Simulation summary

Σ = 17 [001](530) symmetrical tilt boundary in diamond cubic germanium
functional: r2SCAN
remark: from thin grains and few k-points, so it can be tenths of an eV off
topmost occupied level with respect to the bulk VBM: -0.10 eV
lowest empty level relative to the bottom of the bulk conduction band: -0.23 eV